Simulation summary

Crystal, Theory, Remark, Result
the reaction SiBrI2* → SiBrI* + I* on Si/Ti-terminated C54-TiSi2(131) (axes a < b < c), r2SCAN+rVV10//rev-vdW-DF2, the same calculation in rev-vdW-DF2 missed its lab check, "forward barrier E_a,fwd, referenced to the adsorbed reactant 0.05 eV"
CH3NC(CH3)NCH2_ads → CH3NC(CH3)NCH_ads + H_ads on aluminum-terminated RuAl(100), RPBE//rev-vdW-DF2, -, "forward barrier E_a,fwd, referenced to the adsorbed reactant 1.51 eV; E_a,app (from the gas-phase reactant) -0.83 eV"
"N-transfer step from adsorbed NHN to the Ir(111) surface, NHN* → NH* + N*", r2SCAN+rVV10//rev-vdW-DF2, the same calculation in rev-vdW-DF2 missed its lab check, "forward barrier E_a,fwd, referenced to the adsorbed reactant 1.25 eV"
Ti(NH2)Cl(ads) → TiCl(ads) + NH2(ads) on mixed-terminated (N/Ti) TiN(100), rev-vdW-DF2, this method missed its lab check, "forward barrier E_a,fwd, referenced to the adsorbed reactant 2.07 eV"
the reaction MoO2F* → MoOF* + O* on Mo(321), optB88-vdW//rev-vdW-DF2, the same calculation in rev-vdW-DF2 missed its lab check, "forward barrier E_a,fwd, referenced to the adsorbed reactant 0.68 eV"
conversion of the ring species cyclo[C(CH2CH2)CH(O)CHCHCHCH]* to cyclo[C(CH2CH)CH(O)CHCHCHCH]* with release of H* onto Ru(10-11), r2SCAN+rVV10//rev-vdW-DF2, the same calculation in rev-vdW-DF2 missed its lab check, "forward barrier E_a,fwd, referenced to the adsorbed reactant 0.30 eV"
SiHCH2CHCH2* dissociation to SiCH2CHCH2* + H* on Ni-terminated δ-Ni2Si(100) (cell axes ordered b < a < c), optB88-vdW//rev-vdW-DF2, the same calculation in rev-vdW-DF2 missed its lab check, "forward barrier E_a,fwd, referenced to the adsorbed reactant 0.32 eV"
dissociation of CHOH* into COH* and H* on Si-terminated hexagonal MoSi2(10-11), r2SCAN+rVV10//rev-vdW-DF2, "the same calculation in rev-vdW-DF2 missed its lab check; the barrier may be too low, as DFT didn't follow the whole path", "forward barrier E_a,fwd, referenced to the adsorbed reactant 0.83 eV"
reaction SiC* → C* + Si* on Al-terminated θ-CuAl2(001), rev-vdW-DF2, this method missed its lab check; the saddle has no imaginary mode on a rigid slab, "forward barrier E_a,fwd, referenced to the adsorbed reactant 0.54 eV"
Al(CH2CHCH2)Cl(ads) → Al(CH2CHCH2)(ads) + Cl(ads) on CoAl(110) with mixed Al/Co termination, optB88-vdW//rev-vdW-DF2, the same calculation in rev-vdW-DF2 missed its lab check, "forward barrier E_a,fwd, referenced to the adsorbed reactant 0.38 eV"
the reaction HCHO* → CH2* + O* on Pt(111), RPBE//rev-vdW-DF2, "the reactant is unbound in this method, so this means little", "forward barrier E_a,fwd, referenced to the adsorbed reactant 1.53 eV"
the reaction CH3CH2CHC* → CH3CHCHC* + H* on Al-terminated Al3Ti(110), optB88-vdW//rev-vdW-DF2, the same calculation in rev-vdW-DF2 missed its lab check, "forward barrier E_a,fwd, referenced to the adsorbed reactant 1.22 eV"
"H-transfer step from adsorbed CH3NHCHCH2 to the Rh(111) surface, CH3NHCHCH2* → CH3NHCCH2* + H*", optB88-vdW//rev-vdW-DF2, the same calculation in rev-vdW-DF2 missed its lab check, "forward barrier E_a,fwd, referenced to the adsorbed reactant 0.69 eV; E_a,app (from the gas-phase reactant) -1.26 eV"
SiH3Cl_ads → SiH2Cl_ads + H_ads on silicon-terminated CoSi2(111), rev-vdW-DF2, this method missed its lab check; DFT didn't follow the whole path, "forward barrier E_a,fwd, referenced to the adsorbed reactant 0.33 eV; E_a,app (from the gas-phase reactant) 0.04 eV"
hydrogen transfer from adsorbed CH2OH to the N-terminated ε-TaN(10-11) surface to form adsorbed CHOH, r2SCAN+rVV10//rev-vdW-DF2, the same calculation in rev-vdW-DF2 missed its lab check, "forward barrier E_a,fwd, referenced to the adsorbed reactant 0.89 eV"
CHNH(ads) → CH(ads) + NH(ads) on mixed-terminated (Hf/N) HfN(100), optB88-vdW//rev-vdW-DF2, the same calculation in rev-vdW-DF2 missed its lab check; the program warned about an electronic state; a much lower path may exist, "forward barrier E_a,fwd, referenced to the adsorbed reactant 2.11 eV"